compound  symmetry  case  method  result
MoPd  Pmma  +4.5% biaxial strain in the (100) plane  r²SCAN  longest distance from Pd to its first shell of neighbours 2.998 Å; strain normal to the (100) plane -2.918 %
PbSnPd<sub>6</sub>In<sub>4</sub>  C2/m  (100) in-plane biaxial strain of -0.5%  r²SCAN  longest distance from Pd to its first shell of neighbours 3.569 Å; strain normal to the (100) plane 0.607 %
Pd<sub>2</sub>V  Immm  (010) in-plane biaxial strain of +1%  r²SCAN  longest distance from Pd to its first shell of neighbours 2.825 Å; strain normal to the (010) plane -1.395 %
Zr2PdSi2  Immm  at 4.5 GPa  r²SCAN  longest distance from Pd to its first shell of neighbours 2.416 Å; change in volume -2.614 %